Calculated properties

Calculations on trigonal MnPt6Sc4Ti (P-3m1) with DFT (PBEsol) yield a net magnetic moment of 0.30 μB/atom.
Calculations on tetragonal Pt2SnU2 (P4/mbm) with optPBE-vdW yield a net magnetic moment of 0.76 μB/atom.
Calculations on Heusler Co2MnSb (Fm-3m) with optB86b-vdW+SOC yield a net magnetic moment of 1.47 μB/atom.
Calculations on hexagonal Co7V (P-6m2) with DFT (PBEsol) (remark: doubtful) yield a net magnetic moment of 0.93 μB/atom.
With hybrid DFT (HSE06), we obtain for cubic AlCoMnRh (P-43m) a net magnetic moment of 1.29 μB/atom.
With MVS, we obtain for cubic Al2CuO4 (Fd-3m) (uniaxial strain ε = +0.5% along [001]) a net magnetic moment of 0.14 μB/atom.
With DFT (PBEsol), we obtain for rhombohedral Co4IrNi2 (R3m) (-1% (0001) biaxial strain) a net magnetic moment of 1.12 μB/atom.
With TPSS, we obtain for tetragonal O4TaTi (I-4m2) a net magnetic moment of 0.13 μB/atom.
Calculations on MnPt9Au2 (P4/mmm) (+1.5% biaxial strain in the (100) plane) with r2SCAN+SOC yield a net magnetic moment of 0.41 μB/atom.
Calculations on orthorhombic O4TiV (Pmc21) ((001) in-plane biaxial strain of +1.5%, no out-of-plane cell relaxation) with BLYP yield a net magnetic moment of 0.17 μB/atom.
Calculations on NiAs-type CrS (in the NbS lattice) with MVS yield a net magnetic moment of 1.97 μB/atom.
Calculations on tetragonal MnPb2 (I4/mcm) with optPBE-vdW (remark: not the ground state) yield a net magnetic moment of 1.01 μB/atom.
Calculations on triclinic FeNi2Pt3 (P1) (P1 configuration) with DFT (PBEsol) yield a net magnetic moment of 0.89 μB/atom.
With BEEF-vdW, we obtain for tetragonal Ga5HfMn2 (I4/mmm) (FM) a net magnetic moment of 0.64 μB/atom.
Calculations on MnCo2InN (P4/mmm) (-1.6% uniaxial strain along [001]) with hybrid DFT (HSE06) yield a net magnetic moment of 1.16 μB/atom.
With hybrid DFT (HSE06), we obtain for tetragonal Br5ClCrCs2 (I4mm) (FM) a net magnetic moment of 0.22 μB/atom.
With hybrid DFT (HSE06), we obtain for Ir3Co4Ru (Cm) a net magnetic moment of 1.23 μB/atom.
Calculations on tetragonal Ag2NiPd9 (P4/mmm) (-2% (001) biaxial strain) with DFT (r2SCAN) (remark: doubtful: the k-mesh, or the interpolation on it, may be too coarse) yield a net magnetic moment of 0.24 μB/atom.
Calculations on tetragonal AuMn2RuSb2 (P-4m2) (uniaxial strain ε = +3% along [110]) with WC yield a net magnetic moment of 1.18 μB/atom.
With hybrid DFT (HSE06), we obtain for trigonal Br6CdCrK (P312) (-0.5% (0001) biaxial strain) a net magnetic moment of 0.33 μB/atom.
Calculations on tetragonal Fe5GePb2 (I4/mmm) with rMS-RPBEl yield a net magnetic moment of 1.37 μB/atom.
Calculations on tetragonal FeO4Sb (I41md) (-2.4% (001) biaxial strain) with r2SCAN+rVV10 yield a net magnetic moment of 0.00 μB/atom.
Calculations on cubic CoCuRu6 (Pm-3) with DFT (r2SCAN) (remark: doubtful) yield a net magnetic moment of 0.33 μB/atom.
Calculations on orthorhombic Mg3MnO4 (Pmmm) with HISS yield a net magnetic moment of 0.00 μB/atom.
Calculations on C12H14MnN4O14 (P-1) (at 1.5 GPa) with hybrid DFT (HSE06) yield a net magnetic moment of 0.11 μB/atom.
With DFT-LDA, we obtain for trigonal Ni4PtRh5 (P3m1) a net magnetic moment of 0.33 μB/atom.
Calculations on Fe2Pd2Ni3 (C2/m) with v2-sregTM yield a net magnetic moment of 1.20 μB/atom.
With DFT-LDA, we obtain for tetragonal FeGaMo2N (P4/mmm) (in the Cr2FeGaN lattice) (remark: doubtful: a control may not isolate what it is meant to, or may not be quite as described) a net magnetic moment of 0.24 μB/atom.
Calculations on tetragonal Bi3FeLa2Rh4 (P-4m2) with rMGGAC (remark: not the ground state) yield a net magnetic moment of 0.35 μB/atom.
Calculations on VAlF5 (Immm) with mBEEF yield a net magnetic moment of 0.43 μB/atom.
Calculations on trigonal Ba2MnO3 (P-3m1) (pressure: 8 GPa) with SCAN yield a net magnetic moment of 0.83 μB/atom.
Calculations on triclinic Ge2MnO5 (P-1) with DFT (PBEsol) (remark: not the ground state) yield a net magnetic moment of 0.62 μB/atom.